Computed values

At the transition-state theory on PBE0-D3(BJ) on r2SCAN+rVV10 geometries level, one Kr atom in densified SiO2 glass (remark: not checked against measurements; the glass is a bond-switching model; uncertain by an order of magnitude or more; a real film may be far more permeable) shows a log10 permeability in mol/(m s Pa) at 25 °C (dilute-gas limit, median of 5 cells) of -67.3, a log10 permeability in mol/(m s Pa) at 200 °C (dilute-gas limit, median of 5 cells) of -47.8, a log10 permeability in mol/(m s Pa) at 400 °C (dilute-gas limit, median of 5 cells) of -37.9 and a log10 permeability in mol/(m s Pa) at 900 °C (dilute-gas limit, median of 5 cells) of -27.9.
At the RPBE ΔSCF on r2SCAN+rVV10 geometries level, a Si atom (in SiH; bonded to H, and to O and 3 Ru of the surface; one of 2 alike) of reacted Si2H6 (split into 2 × SiH2 (on O and Ru) and 2 × H (on Ru)) on 0.25 ML O(hcp)/Ru(0001)-(2×2) (coverage = 0.99/nm2) (remark: not checked against measurements; other products may be lower) shows a work-function-corrected Si 2p3/2 BE shift (adsorbate-free surface Φ added) relative to Si bonded to 3 H and Si in gas-phase Si2H6 of -0.86 eV.